DFT-r2SCAN predicts that boundary diffusion of Ta in hcp Ru along the (11-21)[1-100] symmetric tilt boundary (remark: this method missed its lab check) has an energy penalty for substitutional occupancy by Ta relative to its most stable state there of 0.00 eV and a ΔE(Ta_Ru–V_Ru) vs. the lowest-energy Ta configuration there of 1.66 eV.
DFT-r2SCAN predicts that boundary diffusion of Ta along the commensurate (coincidence) Cu(111)/3C-SiC(111) interface, Si termination (matched at 13:9 surface cells, rotated by 13.9°, SiC strained by -1.4% and -1.4%) (remark: this method missed its lab check; an idealized interface) has an energy penalty for substitutional occupancy by Ta relative to its most stable state there of 0.00 eV and a ΔE(Ta_Cu–V_Cu) vs. the lowest-energy Ta configuration there of 0.89 eV.